Simulation summary

[hybrid DFT (HSE06)] SrNi3Si2 (space group P63/mmc), neutral Ni-on-Si antisite, 36-atom cell, from the pure elements (remark: doubtful: it includes the strain energy of another functional's geometry): formation energy = 2.35 eV